Calculations on the (100) surface of CaRhSiN (P4/nmm) (5.8 Å film) with GGA-PBEsol yield a work function of 3.81 eV.
Calculations on the Cu6Zn(10-11) surface (R-3) (thickness t = 12.7 Å) with r²SCAN+D3(BJ) yield a work function of 4.33 eV.